First-principles data

[r2SCAN+U] CaMnSiO4 [Cmcm]: atomic volume = 12.4 Å3/atom